Simulation summary

r2SCAN predicts that La3Pd7As4 (C2/m) has a permittivity at 633 nm (ε1) of 4.4 and a permittivity at 633 nm (ε2) of 18. r2SCAN predicts that Sr6Ag5 (Immm, no. 71) has a permittivity at 633 nm (ε1) of -4.0 and a permittivity at 633 nm (ε2) of 6.3. r2SCAN predicts that Co3AuAl4 (P4/mmm) has a permittivity at 633 nm (ε1) of 5.5 and a permittivity at 633 nm (ε2) of 10. r2SCAN predicts that Zr4AuGaC2 (P-6m2) has a permittivity at 633 nm (ε1) of 1.7 and a permittivity at 633 nm (ε2) of 15. r2SCAN gives LaMg2Ag2In2 (R-3m) a permittivity at 633 nm (ε1) of 0.60 and a permittivity at 633 nm (ε2) of 17. r2SCAN gives Mg3Ag4Al (I4/mmm, no. 139) a permittivity at 633 nm (ε1) of -1.9 and a permittivity at 633 nm (ε2) of 24. r2SCAN predicts that YMg2Pd9 (R-3m) has a permittivity at 633 nm (ε1) of -9.1 and a permittivity at 633 nm (ε2) of 17. r2SCAN predicts that Sc3Pd4In4 (Immm, no. 71) has a permittivity at 633 nm (ε1) of -7.0 and a permittivity at 633 nm (ε2) of 16. r2SCAN gives HfWCr (Imma, no. 74) a permittivity at 633 nm (ε1) of 1.9 and a permittivity at 633 nm (ε2) of 39. r2SCAN gives LaZn2Ga5 (Immm, no. 71) a permittivity at 633 nm (ε1) of -20 and a permittivity at 633 nm (ε2) of 32. r2SCAN gives ScNbSi (I4/mmm, no. 139) a permittivity at 633 nm (ε1) of 2.0 and a permittivity at 633 nm (ε2) of 20. r2SCAN predicts that Ca2CuZn3Al4 (P-4m2, no. 115) has a permittivity at 633 nm (ε1) of -2.1 and a permittivity at 633 nm (ε2) of 15. r2SCAN gives Hf2Se3 (P21/m) a permittivity at 633 nm (ε1) of 2.6 and a permittivity at 633 nm (ε2) of 4.2. r2SCAN gives Ba4Hg3In (I4/mmm) a permittivity at 633 nm (ε1) of -8.2 and a permittivity at 633 nm (ε2) of 12. r2SCAN predicts that ScCuAl4 (Cmcm) has a permittivity at 633 nm (ε1) of 1.1 and a permittivity at 633 nm (ε2) of 33. r2SCAN gives SrRhSi3 (I4mm) a permittivity at 633 nm (ε1) of -10 and a permittivity at 633 nm (ε2) of 12. r2SCAN gives Fe5Al4 (I4/mmm, no. 139) a permittivity at 633 nm (ε1) of -2.1 and a permittivity at 633 nm (ε2) of 16. r2SCAN predicts that NaCl3 (Pm-3n) has a permittivity at 633 nm (ε1) of -5.2 and a permittivity at 633 nm (ε2) of 1.5. r2SCAN predicts that TiPd12Sb3 (P4/mmm, no. 123) has a permittivity at 633 nm (ε1) of -3.8 and a permittivity at 633 nm (ε2) of 35. r2SCAN gives Y7Mg (Fm-3m, no. 225) a permittivity at 633 nm (ε1) of -8.7 and a permittivity at 633 nm (ε2) of 14. r2SCAN predicts that Fe2Rh (Cmcm) has a permittivity at 633 nm (ε1) of 2.4 and a permittivity at 633 nm (ε2) of 24. r2SCAN gives YNi2Al5 (Immm, no. 71) a permittivity at 633 nm (ε1) of 5.2 and a permittivity at 633 nm (ε2) of 29. r2SCAN predicts that La2Ga3Si2 (C2/m, no. 12) has a permittivity at 633 nm (ε1) of -3.0 and a permittivity at 633 nm (ε2) of 26. r²SCAN+rVV10 gives SrCuSb (P-6m2) a permittivity at 633 nm (ε1) of 21 and a permittivity at 633 nm (ε2) of 13.